Computed values

Calculations on NdCuAl (P-62m) with DFT-r2SCAN yield an average interband ε₂ between 800 and 2500 nm of 37.
Calculations on Rb2Pt(CO3)2 (C2/m) with DFT-HSE06 yield a theoretical minimum direct band gap of 3.19 eV, a theoretical electronic band gap E_g with SOC included of 3.22 eV and a theoretical lowest direct bandgap including spin-orbit interaction of 3.24 eV.
Calculations on monoclinic Ca2Ir2Pa (C2/c) with DFT-r2SCAN yield a product of resistivity and electron mean free path along the least favourable axis of 51.8 ×10⁻¹⁶ Ω m².
With DFT-r2SCAN, we obtain for orthorhombic Al4GaMg (Cmmm) a Ga-4s N(E_F) per eV per Ga atom of 0.092, a Ga-4p N(E_F) per eV per Ga atom of 0.34 and an Al-3p N(E_F) per eV per Al atom of 0.26.
Calculations on orthorhombic AgAuN2Sr4 (Amm2) with DFT-r2SCAN yield a volume of 24 Å³/atom.
Calculations on FeVO4·H2O (P-1) with r2SCAN+U yield a magnetic moment per atom of 0.0 μ_B/atom.
With DFT-r2SCAN, we obtain for monoclinic CaNa2O6Os (P2_1/c) a closest Os–O contact distance of 1.84 Å, a closest Ca–O contact distance of 2.28 Å and a closest Na–O contact distance of 2.35 Å.
Calculations on monoclinic B4MoTi3 (Pm) with DFT-r2SCAN yield a Ti-3d N(E_F) per eV per Ti atom of 0.67, a Mo-4d N(E_F) per eV per Mo atom of 0.76 and a B-2p N(E_F) per eV per B atom of 0.071.
Calculations on rhombohedral Ag3Cl6Ni (R-3) with r2SCAN+U yield a closest Ni–Cl contact distance of 2.41 Å and a closest Ag–Cl contact distance of 2.60 Å.
Calculations on BaPd3P2 (C2/m) with DFT-r2SCAN yield an optical absorption per unit volume of a small spherical particle in water between 400 and 700 nm of 24 μm²/μm³ and an optical absorption per unit volume of a small spherical particle in water between 700 and 1350 nm of 6.9 μm²/μm³.
Calculations on RhPdGe (F-43m) with DFT-r2SCAN yield an avg. Bader charge (Rh) of -0.26 e, an avg. Bader charge (Pd) of -0.26 e and an avg. Bader charge (Ge) of 0.52 e.
With r2SCAN+rVV10, we obtain for monoclinic CHgN2 (P2_1/c) a stiffness coefficient c44 of 7.6 GPa, a stiffness coefficient c55 of 6.1 GPa, a stiffness coefficient c66 of 23.3 GPa, a stiffness coefficient c15 of 13.8 GPa, a stiffness coefficient c25 of 5.7 GPa and a stiffness coefficient c35 of 0.4 GPa.
Calculations on monoclinic Cu2Na2NpS4 (C2/m) with DFT-r2SCAN yield a density-of-states mass of conduction electrons of 2.0 m₀, a N_C (300 K) of 7.3e+19 cm^-3, a CB1–CB2 separation within the CBM spin channel of 0.11 eV, an E_CBM(opposite spin) − E_CBM of 0.74 eV, an effective mass of holes of 0.99 m₀ and a hole density-of-states effective mass of 1.3 m₀.
With r2SCAN+rVV10, we obtain for CsNa2CuCl4 (Cmcm) a closest Cu–Cl contact distance of 2.29 Å, a closest Na–Cl contact distance of 2.77 Å and a closest Cs–Cl contact distance of 3.38 Å.
With DFT-r2SCAN, we obtain for rhombohedral GeNi3Y2 (R-3m) an optical absorption per unit volume of a small spherical particle in water between 400 and 700 nm of 19 μm²/μm³ and an optical absorption per unit volume of a small spherical particle in water between 700 and 1350 nm of 4.8 μm²/μm³.
Calculations on tetragonal CrMo2W (P4mm) with DFT-r2SCAN yield a μ_0M_s of 0.035 T and a DOS spin polarization at E_F of -14 %.
With DFT-r2SCAN, we obtain for monoclinic NP2Ti6 (C2/m) a B_0 of 171 GPa.
Calculations on triclinic Rb2TaTe3 (P-1) with DFT-HSE06 yield a theoretical minimum direct band gap of 1.84 eV, a theoretical electronic band gap E_g with SOC included of 1.76 eV and a theoretical lowest direct bandgap including spin-orbit interaction of 1.80 eV.
With DFT-r2SCAN, we obtain for tetragonal GaPd9Zr2 (P4/mmm) an ε_2^inter(0.5 eV) of 28, an ε_2^inter(0.75 eV) of 18, an ε_2^inter(1 eV) of 19, an ε_2^inter(1.25 eV) of 17, an ε_2^inter(1.5 eV) of 28 and an ε_2^inter(2 eV) of 41.
With r2SCAN+U, we obtain for BaNiPuO6 (C2/c) a Pu 5f PDOS per atom integrated over occupied states of 4.7, an occupied Pu 5f band center relative to the valence band maximum of -2.07 eV, an O 2p PDOS per atom integrated over occupied states of 4.7 and an occupied O 2p band center relative to the valence band maximum of -2.48 eV.
With r2SCAN+SOC, we obtain for trigonal AgCl8Hg2Rb3 (P-3m1) a band gap E_g including spin-orbit coupling (r2SCAN) of 1.72 eV.
Calculations on monoclinic As2AuO7Sc (C2) with DFT-r2SCAN yield a B_0 of 93 GPa.
Calculations on KNaGa2I4 (P2/m) with r2SCAN+rVV10 yield a volume of 37 Å³/atom.
With DFT-r2SCAN, we obtain for tetragonal AlGaNi2Rh2Ti2 (P-4m2) a product of resistivity and electron mean free path along the least favourable axis of 45.4 ×10⁻¹⁶ Ω m².
With DFT-r2SCAN, we obtain for orthorhombic CeCoOs (Imma) a mean Ce Bader volume of 17.9 Å³, a mean Co Bader volume of 13.4 Å³ and a mean Os Bader volume of 19.4 Å³.
With DFT-r2SCAN, we obtain for La3Ni4 (Immm) a rigidity modulus of 14.1 GPa, a modulus of elasticity of 39.3 GPa, a Poisson's ratio of 0.39, a volumetric mass density of 7.28 g cm⁻³, a K of 60.0 GPa and an elastic anisotropy (universal index) of 1.1.
With DFT-r2SCAN, we obtain for orthorhombic Ge4Li9 (Cmcm) a position of the reflectivity dip of 530 nm and a minimum reflectance of the dip of 26 %.
With DFT-r2SCAN, we obtain for tetragonal As4Ca2NbNi3 (P-4m2) a reflectivity (450 nm) of 39 %, a reflectivity (550 nm) of 45 %, a reflectivity (633 nm) of 45 % and a reflectivity (650 nm) of 45 %.
Calculations on tetragonal GaRuSc2 (P4/mmm) with DFT-r2SCAN yield a bare plasma frequency ω_pl of 4.77 eV, a Fermi velocity v_F (rms) of 6.24 ×10⁵ m/s, a product of electrical resistivity ρ and carrier mean free path λ of 14.3 ×10⁻¹⁶ Ω m², an ω_p,min of 4.51 eV, a largest intraband plasma frequency of 5.26 eV and a ρλ along the most favorable axis of 12.7 ×10⁻¹⁶ Ω m².
Calculations on monoclinic BCsS4U (P2_1/m) with DFT-r2SCAN yield a convex hull distance ΔE_hull of 0.0 meV per atom, an E_coh of 4.83 eV/atom, a volumetric mass density of 4.91 g cm⁻³ and a ΔE_f with SOC of -1.374 eV/atom.
With r2SCAN+U+rVV10 shifted to the HSE06 gap, we obtain for YFe2Br8 (Cm) a refractive index at 589 nm at 32° to the c axis of 2.03, a refractive index along the b axis at 589 nm of 2.11 and a 589 nm refractive index along an indicatrix axis inclined at 35° to a of 2.16.
Calculations on rhombohedral Ba3CaPd8 (R3m) with DFT-r2SCAN yield a d_NN(Pd–Pd) of 2.75 Å, a closest Ca–Pd contact distance of 3.21 Å and a closest Ba–Pd contact distance of 3.22 Å.